First-principles data

ordered Sn₀.₅Ge₁.₅C (112̄0) (P3m1) (3.6 Å thick layer) was studied in PET-MAD-S 1.6 (machine-learned potential), where its surface energy equals 0.90 J/m².
rubidium (001) (I4/mmm) (10.7 Å thick layer) was studied in MACE-MPA-0 (machine-learned potential) (remark: doubtful), where its surface energy equals 0.05 J/m².
The (11-20) surface of KZnP (P63/mmc) (4.0 Å film) was studied in GGA-PBEsol, where its surface energy equals 0.54 J/m².
ZrAuGa (001) (Pnma) (11.8 Å thick layer) was studied in PET-OMat-S (machine-learned potential), where its surface energy equals 1.62 J/m².
Al₂GeSe (110) (I4̄2d) (6.1 Å thick layer) was studied in r2SCAN+rVV10 (remark: doubtful: it includes the strain energy of another functional's geometry), where its surface energy equals 0.89 J/m².
Within GGA-PBEsol, Sc₃Ir₂Co (010) (Cmmm) (20.1 Å thick layer) is found to have a surface energy of 2.05 J/m².
MgHN (110) (Ama2) (7.0 Å thick layer) was studied in rev-vdW-DF2 (remark: doubtful: it includes the strain energy of another functional's geometry), where its surface energy equals 1.23 J/m².
The (110) surface of Pd3CuGa2 (P4/mmm) (8.8 Å film) was studied in r²SCAN, where its surface energy equals 1.04 J/m².
Within GGA-PBEsol, NaCl-type plutonium monoantimonide (001) (12.3 Å thick layer) is found to have a surface energy of 0.74 J/m².
Mg₂CdZn₂Se₅ (100) (Imm2) (8.2 Å thick layer) was studied in r²SCAN, where its surface energy equals 0.44 J/m².
gallium-III (110) (6.0 Å thick layer) was studied in LDA (remark: doubtful: it includes the strain energy of another functional's geometry), where its surface energy equals 0.80 J/m². Measurements on Ga (Cmce) find a mean surface energy of 0.77 J/m² (293 K).
The (100) surface of Ni4InSn6 (I-42m) (10.1 Å film) was studied in HSE (remark: doubtful: it includes the strain energy of another functional's geometry), where its surface energy equals 0.81 J/m².
Ba₂O (100) (P4/nmm) (10.1 Å thick layer) was studied in PET-MAD-S 1.6 (machine-learned potential), where its surface energy equals 0.26 J/m².
Within r²SCAN, SrV₃O₈ (110) (C2/m) (14.0 Å thick layer) is found to have a surface energy of 1.00 J/m².
Sc₂PtPd (110) (Fm3̄m) (6.9 Å thick layer) was studied in HSE (remark: doubtful: it includes the strain energy of another functional's geometry), where its surface energy equals 1.29 J/m².
Pt₆Ni₅Al (100) (C2/m) (12.9 Å thick layer) was studied in HSE (remark: doubtful: it includes the strain energy of another functional's geometry), where its surface energy equals 1.49 J/m².
CaMnRhP₂ (100) (I4̄m2) (7.9 Å thick layer) was studied in GGA-PBEsol (remark: doubtful), where its surface energy equals 1.74 J/m².
ZnInGa (001) (C2/m) (11.9 Å thick layer) was studied in HSE03+SOC (remark: doubtful: it includes the strain energy of another functional's geometry), where its surface energy equals 0.73 J/m².
Within r²SCAN, FeIr₂Rh (100) (I4̄m2) (5.6 Å thick layer) is found to have a surface energy of 2.82 J/m².
Within vdW-DF-cx, Ca₂PdH₄ (100) (I4/mmm) (7.0 Å thick layer) (remark: doubtful: it includes the strain energy of another functional's geometry) is found to have a surface energy of 1.08 J/m².
Within r²SCAN, Y₂Al (001) (Pnma) (9.4 Å thick layer) (remark: doubtful: it includes the strain energy of another functional's geometry) is found to have a surface energy of 1.32 J/m².
ordered In₀.₅Ga₀.₅S (010) (P2₁/m) (5.5 Å thick layer) was studied in PET-OMAD-S (machine-learned potential), where its surface energy equals 0.31 J/m².
Within MACE-MPA-0 (machine-learned potential), the (11-20) surface of CuAlSe2 (R3m) (9.9 Å film) is found to have a surface energy of 0.25 J/m².
Within HSE, Ni₂AgIn₂ (112̄0) (P3m1) (8.6 Å thick layer) (remark: doubtful: it includes the strain energy of another functional's geometry) is found to have a surface energy of 1.04 J/m².